{"compound": "rhombohedral MgRb3Cs3F8", "space_group": "R-3m", "method": "r2SCAN meta-GGA", "electrons per atom (filled shells, Cs 5p)": 5.9, "band centre from the valence band top (filled shells, Cs 5p) [eV]": -5.40, "electrons per atom (filled shells, Rb 4p)": 6.0, "band centre from the valence band top (filled shells, Rb 4p) [eV]": -7.65, "electrons per atom (filled shells, F 2p)": 5.9, "band centre from the valence band top (filled shells, F 2p) [eV]": -0.66}